DFT results

At the RPBE level, Mn substituting for Sc at the Σ5 (310)[001] symmetric tilt grain boundary in L12 Al3Sc (one solute atom per 1.06 nm²) (remark: not checked against measurements) shows a segregation energy from a substitutional site in bulk Al3Sc (negative if bound) (most stable site) of -0.35 eV.